{"compound": "O3 Sr1", "space_group": "Aea2, orthorhombic", "method": "r2SCAN+rVV10", "volume per atom [Å3/atom]": 14.0}